Calculated properties

formula & symmetry & method & result \\
\hline
C3O3N3Cl3 (symclosene) & R32, No. 155 & r2SCAN+D4 & density 1.90 g/cm³; energy above competing phases 319 meV/atom \\
LiV4O8 & P1, No. 1 & HSE06 hybrid DFT & volume 9.4 Å³/atom \\